Calculated properties

r2SCAN with HSE06 band edges gives an O-on-P substitution in chalcopyrite BeGeP$_{2}$ (under the most favorable growth conditions for the defect) a formation energy with Fermi level in mid gap of 3.53 eV.
HSE06 predicts that the (10-11) surface of CsMgH3 (R-3m) (ending in CsH over Cs, from the bulk band edges) has an electron affinity of 0.2 eV.
r2SCAN with HSE06 band edges gives a Se vacancy defect in Cu$_{2}$HgSSe$_{3}$Si (Cm, #8) (Wyckoff position 2a (0.64, 0, 0.21)) a unpaired electrons (charge +2) of 0.00, a unpaired electrons (charge 0) of 0.00 and a unpaired electrons (charge -1) of 1.
r2SCAN gives an AuCuF$_{4}$(001) slab (P-1, #2) (Au-terminated, with F beneath) a filled surface states above valence top of 0.36 eV and a tensile surface stress averaged over directions of -1.1 N/m.
CCSD(T) embedded in RPA+ predicts that Ge diffusing interstitially in monoclinic O$_{2}$Zr (q = 0) (remark: this method missed its lab check) has a migration barrier (within the (1 0 0) plane) of 2.76 eV.
r2SCAN+rVV10 with HSE06 band edges predicts that a Sr-on-Cs substitution in Cs$_{2}$Ni$_{3}$S$_{4}$ (P6$_{3}$/mmc, #194) (remark: further charges may be stable) has a unpaired electrons (charge +1) of 0.00 and a unpaired electrons (charge 0) of 1.
r2SCAN gives an Au$_{4}$CeSi$_{2}$(010) slab (Cmmm, #65) (terminated by 2 Au, with Si beneath) a surface energy of 1.0 J/m².
r2SCAN+U gives the (10-10) surface of Zn2Mo3O8 (P63mc) (ending in half a plane of O over O) a theoretical gap at face of 0.55 eV.